Computed values

| Crystal | Case | Theory | Remark | lg(D / cm² s⁻¹) at 100 °C, Fermi level at E_C, with trapping at charge -1 | lg(D / cm² s⁻¹) at 200 °C, Fermi level at E_C, with trapping at charge -1 | lg(D / cm² s⁻¹) at 300 °C, Fermi level at E_C, with trapping at charge -1 | lg(D / cm² s⁻¹) at 400 °C, Fermi level at E_C, with trapping at charge -1 |
|---|---|---|---|---|---|---|---|
| interstitial H in amorphous In-Ga-Zn oxide (In:Ga:Zn = 1:3:2) | 168-atom sample no. 7 | HSE06 (relaxed in HSE06) + transition-state theory with r2SCAN prefactors | a learned potential made the glass; the activation energy is too high, to judge by measurements | -16.3 | -13.2 | -11.2 | -9.9 |